With DFT (r2SCAN), we obtain for MnAl2 in Immm a shear modulus of 80 GPa and a Young's modulus of 188 GPa. Calculations on B16Co7Sc12 in P6/mmm, #191 with DFT (r2SCAN) yield a shear modulus of 89 GPa and a Young's modulus of 226 GPa. Calculations on Ga3Ni6Ta2V in Cmcm, #63 with DFT (r2SCAN) yield a shear modulus of 89 GPa and a Young's modulus of 232 GPa. With DFT (r2SCAN), we obtain for Fe5Si in P-3m1, #164 a shear modulus of 50 GPa and a Young's modulus of 138 GPa. With r2SCAN+U, we obtain for DyCrTeO6 in P-31c a shear modulus of 82 GPa and a Young's modulus of 211 GPa. With DFT (r2SCAN), we obtain for rock-salt ThN in Fm-3m a shear modulus of 91 GPa and a Young's modulus of 236 GPa. Calculations on CuN8Ti4Zn3 in P1, #1 with DFT (r2SCAN) yield a shear modulus of 51 GPa and a Young's modulus of 139 GPa. With r2SCAN+rVV10, we obtain for CaTe2Y in P63/mmc, #194 a shear modulus of 31 GPa and a Young's modulus of 78 GPa. Calculations on InNi2Pd11Te4 in P4/mmm, #123 with DFT (PBEsol) yield a shear modulus of 37 GPa and a Young's modulus of 101 GPa. With DFT (r2SCAN), we obtain for AlB2Ir5Sc2 in P4/mbm, #127 a shear modulus of 139 GPa and a Young's modulus of 353 GPa. Calculations on Fe3Ni2Th in P6/mmm, #191 with DFT (r2SCAN) yield a shear modulus of 43 GPa and a Young's modulus of 118 GPa. With DFT (r2SCAN), we obtain for PbMg2O4 in Imma a shear modulus of 64 GPa and a Young's modulus of 164 GPa. Calculations on LaMnSi2 in Cmcm with DFT (r2SCAN) yield a shear modulus of 62 GPa and a Young's modulus of 150 GPa. With r2SCAN+U, we obtain for LiNiO4Rh in Imma, #74 a shear modulus of 53 GPa and a Young's modulus of 138 GPa. Calculations on AlV2O4 in P212121 with r2SCAN+U yield a shear modulus of 83 GPa and a Young's modulus of 214 GPa. With DFT (r2SCAN), we obtain for LaRh2Pt5Al4 in I4/mmm a shear modulus of 59 GPa and a Young's modulus of 160 GPa. Calculations on Bi2S4Sn3Te2 in R-3m, #166 with r2SCAN+rVV10 yield a shear modulus of 23 GPa and a Young's modulus of 57 GPa. With DFT (r2SCAN), we obtain for Fe2Be15B2 in R-3m a shear modulus of 157 GPa and a Young's modulus of 355 GPa. With r2SCAN+U, we obtain for CrNa2O6Re in P21/c, #14 a shear modulus of 97 GPa and a Young's modulus of 237 GPa. With r2SCAN+U, we obtain for B4Cs3Fe3O12 in P-43m, #215 a shear modulus of 21 GPa and a Young's modulus of 56 GPa. With DFT (r2SCAN), we obtain for VNi6Si in P4/mmm a shear modulus of 112 GPa and a Young's modulus of 290 GPa. Calculations on BiMoO3 in R3c, #161 with r2SCAN+U yield a shear modulus of 41 GPa and a Young's modulus of 110 GPa. With DFT (r2SCAN), we obtain for AlLa3NiSe7 in P63, #173 a shear modulus of 24 GPa and a Young's modulus of 62 GPa. With DFT (r2SCAN), we obtain for Co2N in Cmmm, #65 a shear modulus of 108 GPa and a Young's modulus of 276 GPa.